DFT results

formula  space group  method  formation energy [eV/atom]  experiment
BaFFeKO5W  #5  r²SCAN+U  -2.54  -
Ca2Se4Si  #62  HSEsol  -1.51  -
PtW  #51  r2SCAN  -0.24  -
BiLiSe2  #92  r²SCAN+rVV10  -0.80  -
MoO4Pb  #141  r2SCAN  -1.93  MoO4Pb (wulfenite, I41/a): formation enthalpy = -1051.9 kJ/mol (298.15 K)
B2O3  #60  HSEsol  -2.56  B2O3 (α, hexagonal, P3121): formation enthalpy = -302 kcal/mol (298 K)
GeRu2Sc  #225  r2SCAN  -0.56  -
AlAsO4  #63  r2SCAN  -2.14  AlAsO4 (P3121): formation enthalpy = -1431.1 kJ/mol (298.15 K)
LaYO3  R-3  HSE06  -3.56  -
MnO12V5  #13  r²SCAN+U  -2.38  -
Na2Zn9Al8  P63/mmc  r2SCAN  -0.01  -
Ge2Nb2V  #127  PBEsol  -0.43  -